Simulation summary

bond scission in SiHN(C(CH3)(NCH(CH3)2))(CH(CH3)2)* giving iPr-amd* + SiH* on CoSi(100) with mixed Co/Si termination, iPr-amd: N,N'-diisopropylacetamidinate by rev-vdW-DF2 (remark: this method missed its lab check) -> forward activation barrier from the adsorbed reactant 0.14 eV